[transition-state theory on r2SCAN+rVV10] amorphous SiO2 surface with an OH density of 4.1 nm⁻², reaction [C4H12NSi]* + Mo(C6H6)2 → [C4H12NSi]Mo(C6H6)* + C6H6 at a full inhibitor layer of bis(dimethylamino)dimethylsilane (bound by SiMe2(NMe2)2 + H* → SiC4H12N* + C2H7N; 2.1 per nm²), less one molecule per cell,, 1.45 nm² cell, gas at 10 Pa (remark: not checked against measurements; a structure isn't fully relaxed; from a constrained structure, not a true saddle; one patch of a glass that a learned potential made; the reference layer relaxed to a lower form; the slab has a lower form; with estimated vibrations): log10 of the site-normalised net rate (s⁻¹) at 150 °C, parallel reactions not considered = -23.6, log10 of the site-normalised net rate (s⁻¹) at 250 °C, parallel reactions not considered = -19.2, log10 of the site-normalised net rate (s⁻¹) at 350 °C, parallel reactions not considered = -16.2
[transition-state theory on r2SCAN+rVV10] amorphous Si3N4 with surface densities of 4.3 NH2 and 4.3 NH per nm², reaction [C4H7O2]* + MoCl5 → Cl* + [C4H7O2]MoCl4 at a full inhibitor layer of butanoic acid (bound by nPrCOOH + NH2* → C4H7O2* + NH3; 4.3 per nm²), 1.16 nm² cell, gas at 10 Pa (remark: not checked against measurements; a structure isn't fully relaxed; from a constrained structure, not a true saddle; its edge-sharing tetrahedra may be unusually reactive; its electronic state is in doubt; one patch of a glass that a learned potential made; other bonds change too; the final products' energy is unknown; the slab has a lower form; with estimated vibrations): log10 of the site-normalised net rate (s⁻¹) at 250 °C, parallel reactions not considered = -37.6, log10 of the site-normalised net rate (s⁻¹) at 400 °C, parallel reactions not considered = -29.6, log10 of the site-normalised net rate (s⁻¹) at 550 °C, parallel reactions not considered = -24.6